{"compound": "[MoO2(C6H4O2)(C6H5O2)(H2O)]⁻ in aqueous solution", "system": "distorted octahedral, singlet, ligand bound by 3 phenolic O, protonated at phenolic O; ligand, in any protonation state: catecholate", "method": "B3LYP-D4/C-PCM with no outer waters", "shortest bond length from Mo to the ligand's phenolic O [Å]": 1.926, "longest bond length from Mo to the ligand's phenolic O [Å]": 2.117, "shortest Mo=O bond length [Å]": 1.717, "longest molybdenum–oxo bond length [Å]": 1.723, "Mo–OH₂ distance [Å]": 2.492}